First-principles data

* bare monoclinic ZrO2(-111), surface Zr atom (bonded to 6 O, and to Cl of the adsorbate; 1.0 Å below the adsorbate-free surface's top heavy atom; one of 2 alike) beside intact adsorbed MoO2Cl2, coverage 0.75 per nm²: r2SCAN ΔSCF on r2SCAN+rVV10 geometries (remark: its lab check passed, but had no case like this; its calibration, in a metal, may not carry over; at best metastable, as a reacted form is lower; less sure for a transition metal in a compound) EB(Zr 3d5/2) (adsorbate-free surface E_vac = 0, calibrated to one experimental line) 186.79 eV